## tetragonal intermetallic YGa6 (space group P4/nbm, No. 125), (101) surface plane, 4.6 Å thick film
PBEsol results
work function φ: 4.43 eV

## TiNbNi (space group Ima2), (010) surface, 9.1 Å film
r2SCAN+rVV10 results
work function φ: 3.58 eV

## Pt4Cu5 (space group I4/mmm), (100) surface, 11.8 Å film
HSE06 results
work function φ: 4.75 eV

## BaMgAu2, (11-20) film, about 14 Å thick (on the ordered crystal's own axes), with Pd for the outermost Au
HSE12 results
work function φ: 2.95 eV

## Cl1 Sc1 Se1, neutral chlorine on the selenium site (ClSe) in a sheet, supercell of 36 atoms
MS-PBEl results
work function φ: 4.30 eV

## tetragonal Ni2 P1 Si1 Y1 (space group I4mm, No. 107), (100) surface plane, 7.7 Å thick film
vdW-DF-cx results
work function φ: 3.93 eV

## orthorhombic O4 Sb1 Tl1 (space group Cmmm, No. 65), (100) surface plane, 10.3 Å thick film
AM05 results
work function φ: 6.81 eV

## intermetallic Ta2Al, (101)-oriented film, around 10 angstroms thick, outermost aluminum swapped out for cobalt
v2-sregTM results
work function φ: 4.33 eV

## HfNb2IrO8 (space group Cmmm), (100) surface, 10.2 Å film
r2SCAN-L results
work function φ: 5.31 eV

## tetragonal molybdenum iridium nickel germanide Mo2IrNiGe2 (space group P-4m2, No. 115), (001) surface plane, 6.3 Å thick film
r2SCAN results
work function φ: 4.18 eV

## Ge1 Ir1 Se1, (001)-oriented film, about 14 Å thick, orientation given in the ordered crystal's axes, with tellurium in place of the outermost selenium
HSE06 results
remark: doubtful: this k-mesh is coarse for a metal
work function φ: 4.65 eV

## monoclinic intermetallic AgCuAl (space group P2_1/m, No. 11), (010) surface plane, 8.8 Å thick film
PBEsol results
work function φ: 4.67 eV

## cubic plutonium monoantimonide (space group Fm-3m, No. 225), (001) surface plane, 12.3 Å thick film
PBEsol results
work function φ: 4.24 eV

## trigonal intermetallic CoNiCu2 (space group P3m1, No. 156), (11-20) surface plane, 7.4 Å thick film
N12 results
work function φ: 4.03 eV

## intermetallic Zr3Ga3Al, (100)-oriented film, film thickness ~10 Å, plane indexed on the ordered lattice
PBEsol results
work function φ: 3.81 eV

## orthorhombic intermetallic Hf2NbAl (space group Cmcm, No. 63), (010) surface plane, 9.9 Å thick film
HSEsol results
work function φ: 3.88 eV

## intermetallic FeCo2Pt, (100)-oriented film, thickness: approx. 7 Å
v2-sregTM results
work function φ: 4.74 eV

## tetragonal intermetallic Ti3FeIr2 (space group P4/mmm, No. 123), (101) surface plane, 5.6 Å thick film
r2SCAN results
work function φ: 3.76 eV

## RhPt3In, (001) film, about 8 Å thick ({110} on the underlying tetragonal axes)
HSE06 results
remark: doubtful: this k-mesh is coarse for a metal
work function φ: 5.04 eV

## HfZrTaS6 (space group P312), sheet, 1 layer
vdW-DF-cx results
work function φ: 5.38 eV

## intermetallic Sr2Zn6Ga3, (10-10)-oriented film, about 13 Å thick, orientation given in the ordered crystal's axes, with indium in place of the outermost gallium
PBEsol results
work function φ: 3.49 eV

## tetragonal B1 P1 Si2 (space group I-42d, No. 122), (110) surface plane, 8.8 Å thick film
LDA results
work function φ: 4.92 eV

## rhombohedral intermetallic Ba2Au3 (space group R-3m, No. 166), (11-20) surface plane, 11.9 Å thick film
HSEsol results
work function φ: 2.82 eV

## hexagonal nickel silicide Ni5Si (space group P-62m, No. 189), (10-10) surface plane, 3.7 Å thick film
PBEsol results
work function φ: 4.58 eV